DFT results

As_2O≡Ga• defect near the interface of Al₂O₃ on cation-ended In₀.₅Ga₀.₅As(001), 0.5 Å into the In0.5Ga0.5As from interface 1, the upper cation-terminated (001) face of In0.5Ga0.5As against Al2O3, total charge 0, reaction: Ga• + H2 → Ga-H + H
functional: RPBE
remark: one path at one site in one model; the released atom ends up bonded, not free; not checked against measurements
activation energy of the forward reaction: 0.92 eV